Computed values

crystal, space group, system, method, remark, result
Ni vacancy on Ni/Si-terminated δ-Ni2Si(001), -, "bulk-terminated, minimum-surface-energy termination", DFT-r2SCAN, this method missed its lab check on pure metals' adatoms; a lower path may exist; a lower form of the defect may exist; this ideal face wouldn't be stable in equilibrium, "migration energy barrier transverse to [010] 1.76 eV; effective diffusion barrier across [010], formation energy plus migration barrier, stoichiometric crystal at 300 °C 2.22 eV"
wurtzite aluminum nitride, -, "aluminum-vacancy-assisted migration of aluminum-site tin, path: the lowest for long-range travel within one plane, charge -2", DFT-r2SCAN, not checked against measurements, migration energy barrier 2.71 eV
ordered Hf0.5Zr0.5O2, Pc, "germanium interstitial migration, an ordered alloy, path: the lowest for long-range travel along one line, charge 0", DFT-HSE06, not checked against measurements, migration energy barrier 1.43 eV
diffusion of the W vacancy along the coincidence interface of tetragonal WSi2(110) with Ti-terminated TiN(111), -, "matched at 4:9 surface cells, rotated by 0.2°, TiN strained by 1.2% and 0.4%", DFT-r2SCAN, this method missed its lab check; an idealized interface, "ΔEm ([-111]) 4.36 eV; migration energy barrier for the in-plane direction perpendicular to [-111] 4.36 eV; migration barrier along the easiest direction, referenced to bulk -2.04 eV; migration barrier in the easiest direction minus the bulk's, plus the segregation energy -3.88 eV"
Ru vacancy on the Ru/Si-terminated (211) surface of CsCl-type RuSi, -, unreconstructed, DFT-r2SCAN, this method missed its lab check on pure metals' adatoms; a lower path may exist; may include the magnetism of the slab's underside; uses lower magnetic states in which it wasn't relaxed; this ideal face wouldn't be stable in equilibrium, migration energy barrier transverse to [01-1] 3.23 eV
ScSi, Cmcm, Si on Sc's site paired with one Sc vacancy, DFT-r2SCAN, this method missed its lab check on diffusion in compounds; its lowest form is 2 × Sc vacancy plus Si interstitial; a lower path may exist, "migration barrier along the a axis 1.78 eV; Qa (E_f + Em), stoichiometric crystal at 300 °C 6.60 eV; diffusion barrier along [100] with the lowest metastable state along the pathway as the energy zero 1.66 eV; energy of the saddle point for a-axis diffusion above the unreconstructed defect configuration 1.72 eV; migration energy along the b axis 2.11 eV; Qb (formation plus migration), stoichiometric composition at 300 °C 6.92 eV"
m-zirconia, -, "hafnium interstitial migration, path: the lowest for long-range travel along one line, charge +4", DFT-PBEsol, not checked against measurements, migration energy barrier 2.08 eV
cubic indium oxide, -, "zinc interstitial migration, path: the lowest for long-range travel, charge +2", DFT-HSE06, not checked against measurements, "migration energy barrier 0.45 eV; migration volume ΔVm = ∂Em/∂P 5.6 Å3; lowest slope of migration energy vs. tensile biaxial strain in the (001) plane among hop orientations -101 meV/%; dE_m/dε for in-plane biaxial strain, (001) plane (ε > 0 in tension, max. over orientations) -23 meV/%; (∂Em/∂ε)_min over orientations, uniaxial stress along [110], tension positive -82 meV/%; maximum strain derivative of the migration barrier over orientations, uniaxial stress along [110] (tensile strain positive) 51 meV/%"